SevenNet-0 (machine-learned potential) predicts that Pu2C3-type diyttrium tricarbide (+0.75% isotropic strain within the (001) plane) has an energy relative to the unstrained cell of 1.100 meV/atom and a mean in-plane stress, positive in tension of 1.655 GPa.

MACE-MPA-0 (machine-learned potential) gives ScGa2In3N6 [C2/m] (+3% uniaxial strain along [001]) an energy relative to the unstrained cell of 7.946 meV/atom and a uniaxial stress, positive in tension of 7.052 GPa.

Stillinger-Weber (force field) gives trigonal ordered CdS0.5Se0.5 [P3m1, #156] (under uniaxial strain of +3% in the [0001] direction) an energy relative to the unstrained cell of 7.113 meV/atom and a uniaxial stress, positive in tension of 2.900 GPa.

r2SCAN meta-GGA predicts that monoclinic GeSi2O6 [C2, #5] (+1% isotropic strain within the (001) plane) has an energy relative to the unstrained cell of 0.355 meV/atom and a mean in-plane stress, positive in tension of 0.843 GPa.

SevenNet-0 (machine-learned potential) gives cubic CaMgFeH6 [F-43m, #216] (-1.5% isotropic strain within the (110) plane) an energy relative to the unstrained cell of -0.250 meV/atom and a mean in-plane stress, positive in tension of -1.049 GPa.

CHGNet 0.3.0 (machine-learned potential) predicts that SiGe3O8 [C2] (+3% uniaxial strain along [100], other dimensions held) has an energy relative to the unstrained cell of 1.723 meV/atom and a uniaxial stress, positive in tension of 1.242 GPa.

DFT (PBE) gives tetragonal LuSi2TaO8 [I-4, #82] (+2.4% (001) biaxial strain, out-of-plane dimension fixed) an energy relative to the unstrained cell of 19.47 meV/atom and a mean in-plane stress, positive in tension of 12.92 GPa.

PET-MAD-S 1.6 (machine-learned potential) gives orthorhombic ordered Si0.5Ge0.5 [Ama2, #40] (under uniaxial strain of -0.8% in the [100] direction) an energy relative to the unstrained cell of 0.536 meV/atom and a uniaxial stress, positive in tension of -1.007 GPa.

SevenNet-l3i5 (machine-learned potential) predicts that CdSnSb2 [R3m] (-3% biaxial strain in the (0001) plane) has an energy relative to the unstrained cell of 9.061 meV/atom and a mean in-plane stress, positive in tension of -1.352 GPa.

DFT (PBEsol) gives rhombohedral Ge9Si5 [R3m, #160] (+1.6% isotropic strain within the (0001) plane) an energy relative to the unstrained cell of 6.228 meV/atom and a mean in-plane stress, positive in tension of 2.832 GPa.

DFT (PBEsol) predicts that cubic La4ZnAs4O [P-43m, #215] (+3% isotropic strain within the (001) plane) has an energy relative to the unstrained cell of 17.80 meV/atom and a mean in-plane stress, positive in tension of 3.733 GPa.

GFN1-xTB (tight binding) predicts that rhombohedral PbSi5N8 [R-3m, #166] (-1.5% isotropic strain within the (0001) plane) has an energy relative to the unstrained cell of 6.578 meV/atom and a mean in-plane stress, positive in tension of -7.393 GPa.